{"formula": "Sr2YSbO6", "sg": "P21/c", "case": "(001) surface, ending in O over 2 Sr, from the bulk band edges", "xc": "hybrid DFT (HSE06)", "electron affinity [eV]": -0.41}